Computed values

Nd2PdAs2 [P63/mmc, hexagonal]
functional: r²SCAN
density ρ: 7.55 g cm⁻³
decomposition energy ΔEd (compound minus competing phases): 0 meV atom⁻¹
Fermi-level density of states: 0.25 per eV per atom

YFeBr [P-3m1, trigonal], spin-restricted
functional: r2SCAN+rVV10
density ρ: 5.42 g cm⁻³
atomization energy per atom: 4.44 eV per atom
Fermi-level density of states: 0.799 per eV per atom

Rb3Mn2Br7 [I4/mmm]
functional: r²SCAN
density ρ: 3.89 g cm⁻³
decomposition energy ΔEd (compound minus competing phases): 9 meV atom⁻¹
atomization energy per atom: 3.14 eV per atom

PuMnH8 [P-4n2]
functional: r²SCAN
density ρ: 7.21 g cm⁻³
atomization energy per atom: 2.69 eV per atom

bcc Cr
functional: r²SCAN
density ρ: 6.65 g cm⁻³
atomization energy per atom: 3.49 eV per atom
Fermi-level density of states: 0.103 per eV per atom
experiment: density 7.19 g/cm³ (bcc, 293 K), cohesive energy 395 kJ/mol, or 4.09 eV per atom (bcc)

RbAg3S2 [C2/m]
functional: r²SCAN
density ρ: 5.64 g cm⁻³
decomposition energy ΔEd (compound minus competing phases): 8 meV atom⁻¹
atomization energy per atom: 3.04 eV per atom

Ti2Cd [I4/mmm]
functional: GGA-PBE
density ρ: 6.23 g cm⁻³
decomposition energy ΔEd (compound minus competing phases): -35 meV atom⁻¹
atomization energy per atom: 3.85 eV per atom
Fermi-level density of states: 0.67 per eV per atom

YPd2Ge [Pnma, orthorhombic]
functional: r²SCAN
density ρ: 8.53 g cm⁻³
decomposition energy ΔEd (compound minus competing phases): -27 meV atom⁻¹
Fermi-level density of states: 0.34 per eV per atom

Ba4PrMn3O12 [R-3m, rhombohedral]
functional: r²SCAN
density ρ: 6.05 g cm⁻³
decomposition energy ΔEd (compound minus competing phases): 49 meV atom⁻¹
Fermi-level density of states: 0.39 per eV per atom

C2N4S2 [C2/m, monoclinic]
functional: r2SCAN+D4
density ρ: 1.89 g cm⁻³
decomposition energy ΔEd (compound minus competing phases): 379 meV atom⁻¹

RbNaMn2O4 [Pmn21, orthorhombic]
functional: r2SCAN+U+rVV10
density ρ: 4.69 g cm⁻³
decomposition energy ΔEd (compound minus competing phases): 45 meV atom⁻¹

MnSc2CrO7 [C2/m, monoclinic]
functional: r²SCAN
density ρ: 4.63 g cm⁻³
decomposition energy ΔEd (compound minus competing phases): 41 meV atom⁻¹
atomization energy per atom: 6.02 eV per atom